Calculated properties

BEEF-vdW gives a neutral Al antisite on the Pd site (AlPd) in tetragonal Al1 Au2 In1 Pd2 Ti2 (space group P$\bar{4}$m2) (32 atoms per supercell) an electronic DOS in a window of about ±0.4 eV centered on the Fermi energy of 0.616 states/eV per atom. SCAN+rVV10 predicts that the (100) surface of tetragonal Au1 K1 Te2 (space group P4/mbm) (16.1 Å thick film) has a conduction band minimum below the vacuum level of 4.25 eV. HSE06 hybrid DFT predicts that a Pd-for-Ru substitution (Pd$_{Ru}$) in tetragonal Ge2 Ru1 V5 (space group P$\bar{4}$m2) (on 1 of 4 sublattice sites) has an electronic DOS in a window of about ±0.4 eV centered on the Fermi energy of 0.445 states/eV per atom. r²SCAN+D3(BJ) gives hexagonal Al1 Cu1 Mg14 (space group P$\bar{6}$m2) an electronic DOS in a window of about ±0.4 eV centered on the Fermi energy of 0.316 states/eV per atom. HSE06 hybrid DFT gives tetragonal Al4 Ca2 Pd1 Pt3 (space group P$\bar{4}$m2) an electronic DOS in a window of about ±0.4 eV centered on the Fermi energy of 0.387 states/eV per atom. r2SCAN meta-GGA gives the (110) surface of cubic Co1 Fe1 Ga1 Ti1 (space group F$\bar{4}$3m) (6.1 Å thick film) (remark: doubtful) a magnetic moment per atom of 0.60 Bohr magnetons per atom. r²SCAN+SOC gives an Ag-for-Rh substitution (AgRh) in tetragonal Ga1 Rh1 Zn2 (space group P4/mmm) (on 1 of 8 sublattice sites) an electronic DOS in a window of about ±0.4 eV centered on the Fermi energy of 0.320 states/eV per atom. HSE06 hybrid DFT predicts that a (10-10) film of LaRhGa (about 12 Å thick (on the ordered crystal's own axes), with Y for the outermost La) has a vacuum work function of 3.00 eV.